With HSE06, we obtain for Np<sub>2</sub>KBr<sub>6</sub> (space group C2/m) a computed minimum direct band gap of 1.32 eV.